Computed values

Within hybrid DFT (HSE06), a neutral sulfur monovacancy (site 2 of 3) in a sheet of Hf$_{2}$PtS$_{3}$Se$_{3}$ (27-atom cell) is found to have an ionization energy of 6.18 eV.
Within r²SCAN+rVV10, a neutral Mg vacancy (14-fold site) in Mg4PdAg2Sn [R-3m] (32-atom cell) is found to have a density of states within about 0.4 eV of the Fermi level of 0.281 states/eV per atom.
The (100) surface of In3Al2AsSb4 [I-4m2] (6.7 Å film) was studied in hybrid DFT (HSE06), where its calculated band gap equals 0.42 eV.
Within DFT (r2SCAN), nickel on the zinc site in Cu$_{2}$ZnGeTe$_{4}$ [I$\bar{4}$, tetragonal] (1 in 4) (remark: doubtful: the moment doesn't fit the electron count, so bands are partly filled on this k-mesh) is found to have a net spin moment of the cell of 1.178 μB and a largest spin moment on one atom of 0.647 μB.